Computed values

1. Ta2WMoP4 [Amm2]: DFT-PBEsol bulk modulus 231 GPa
2. ordered Ge0.2Si0.8C [R3m]: DFT-PBEsol bulk modulus 214 GPa
3. BaSrB2S5 [P1]: SevenNet-0 (machine-learned potential) bulk modulus 20 GPa
4. GdYIr3Ga [R3m]: DFT-PBEsol bulk modulus 178 GPa
5. Ge7C [Pm]: DFT-HSE06 bulk modulus 85 GPa
6. Rb6Au4BrCl [I4/mmm]: DFT-PBEsol bulk modulus 17 GPa
7. ZnBr3 [C2]: GAM bulk modulus 8 GPa
8. Sc3Rh2Zn [P4/mmm]: DFT-HSE06 bulk modulus 115 GPa
9. TiMo2Pt [P4_2/mmc]: DFT-PBEsol bulk modulus 250 GPa
10. Mo3SSe5 [P3m1]: r2SCAN+rVV10 bulk modulus 46 GPa
11. zinc-blende SiGe [F-43m]: DFT-r2SCAN bulk modulus 85 GPa
12. Ru3Sb [P63/mmc]: SevenNet-0 (machine-learned potential) bulk modulus 208 GPa